DFT results

DFT (r2SCAN) gives full-Heusler Co₂TiGa(111) surface (outermost layer a half layer of Ti, subsurface Co) a surface energy of 2.8 J/m².